Simulation summary

a-In–Ga–Zn–O with cation ratio In:Ga:Zn = 10:1:1, O atom (bonded to 2 In and 1 Zn; 3.65 Å from the defect) at interstitial H (charge +1; as a hydroxyl; nearest metals In at 2.7 Å, In at 2.7 Å, In at 2.8 Å, In at 2.8 Å and In at 2.9 Å) by HSE06 on r²SCAN geometries (remark: such values missed their lab check; a learned potential made the glass) → quadrupole coupling C_Q of ¹⁷O 4.28 MHz
(110)-oriented rutile TiO2 whose chlorinated surface holds 2.6 terminal and 2.6 bridging Cl ligands per square nanometre, etch step *TiCl2 + *O + HF(g) + H2O(g) → *TiCl2-F + *O-H + H2O(g) (HF splitting its H-F bond over TiCl2 and O, with H2O as the proton's relay), at a site where one Ti atom starts bonded to O at 1.83, O at 1.84, O at 1.96, O at 2.01, Cl at 2.47, Cl at 2.50 Å, 1.15 nm² cell by HSE06-D3(BJ)//r²SCAN+rVV10 (remark: not checked against measurements; a barrierless path may exist; a higher saddle may lie on the way; includes the strain of a crowded layer; other bonds change too; sensitive to the slab's thickness; the barrier may be largely the molecule's release from another site; the product isn't quite the equation's; the saddle covers only a later part of the step; the saddle covers only part of the step) → reverse barrier (from the adsorbed products) 0.30 eV
Mg-doped monoclinic Hf0.5Zr0.5O2 (P21/c) with Mg on 3.12% of cation sites and charge-compensating vacancies on 1.56% of O sites, clamped to the polar phase's (111) plane at +1% biaxial strain, in its own lowest orientation, one quasi-random Zr16Hf15MgO63 cell by HSE06 on r²SCAN+rVV10 geometries (remark: not checked against measurements) → energy relative to the polar Pca21 film 30.6 meV per formula unit
InGaZnO4 (amorphous, quench rate = 3 K/ps), O atom (bonded to 3 Ga; 2.78 Å from the defect) at an O vacancy holding one H (charge -1; as H on metal; the missing O was bonded to 3 Ga; nearest metals Ga at 1.9 Å, Ga at 2.4 Å, Ga at 2.5 Å, Ga at 2.7 Å and Zn at 3.4 Å) by DFT-r2SCAN (remark: such values missed their lab check; a learned potential made the glass; it may ionize in a larger cell; metals trap two of the electrons, and in HSE06 such forms are almost never as stable as charge +1) → quadrupole coupling C_Q of ¹⁷O 4.60 MHz, field-gradient asymmetry η 0.85
GaAs [F-43m], brittle cleavage on a (110) plane containing an interstitial hydrogen layer, 8.8 H per nm² or 2 per primitive cell of the plane, neutral cell, cut between atomic planes 2.00 Å apart, with Ga and As outermost on both sides by DFT-r2SCAN (remark: not checked against measurements; the guests' form in the crystal is probably only metastable) → change in the relaxed work of separation per H atom (its segregation energy from the crystal to the new surface, negative if it embrittles) -0.67 eV, relative change in the relaxed work of separation (from the pure crystal's) -65.9 %, relaxed work of separation (both faces together) 0.486 J/m²
electron-attachment-induced cleavage of vapor-phase SiHClBrI into neutral SiHClI and the atomic bromine anion by B2GP-PLYP-D3(BJ)//ωB97X-D3(BJ) (remark: not checked against measurements) → thermochemical threshold energy at 0 K 0.57 eV
Ge-substituted Al0.75Sc0.25N in the zinc blende structure, 18.8% of cation sites, charge-balanced by empty cation sites (6.25% of cation sites), stress-free, one quasi-random Al24Sc12Ge9N48 cell by DFT-r2SCAN (remark: the same calculation in HSE06 missed its lab check) → calculated band gap (counting any defect levels) 2.35 eV
aqueous-phase Si–N bond cleavage by H2O, aided by F⁻, in the SiN_x model cluster Si(NHSiH3)2F-NHSiH3, 3 further explicit waters, etchant at 1 mol/L, associative path by ωB97M-V/SMD//B3LYP-D4 (remark: this method missed its lab check) → electronic energy of the product complex relative to the separated reactants -72.5 kJ/mol
silanol-terminated SiO2(101) in the α-cristobalite structure, α_OH = 4.9 OH/nm² (single silanols only), reaction O-Hf(C5H5)(NMe2)2* + H → O-Hf(C5H5)(NMe2)* + HNMe2 (ligand's removal by a hydrogen atom; following O-H* + HfCp(NMe2)3 → O-Hf(C5H5)(NMe2)2* + HNMe2; the grafted Hf is bonded to one O of the surface), 1.63 nm² cell by r²SCAN+rVV10 (remark: not checked against measurements; other bonds change too) → reaction energy (from the separated reactants to the separated products) -0.33 eV, reaction energy (from the separated reactants to the adsorbed products, before desorption) -1.46 eV, desorption energy of the gaseous product 1.13 eV
free film of θ (C2/m) Al2O3, with water at a chemical potential of -1.5 eV from a free molecule's energy at 0 K, from bulk and surface energies alone by r²SCAN on r²SCAN+rVV10 geometries (remark: the same calculation in r2SCAN+rVV10 missed its lab check) → thickness below which it is more stable than the α (corundum, R-3c) phase (at that phase's density) 4.3 nm
gas-phase reaction BiH2(iPr) → BiH3 + propene by ωB97M-V → magnitude of the transition state's imaginary frequency 1114 cm-1, C-H distance in the transition state (breaking bond) 1.371 Å, Bi-C distance in the transition state (breaking bond) 2.962 Å, Bi-H distance in the transition state (forming bond) 2.029 Å
clean Si(100)-p(2×2) with buckled dimers, surface Si atom (bonded to 3 Si, and to Zr of the adsorbate; 0.2 Å below the adsorbate-free surface's top heavy atom) beside intact adsorbed ZrCp(NMe2)3, coverage 0.85 per nm² by r²SCAN on r²SCAN+rVV10 geometries (remark: partly dissociated, with a bond stretched by over 18%) → Bader charge of Si (ground state) -0.08 e, Bader charge of Si (with the core hole, counting its charge) -1.33 e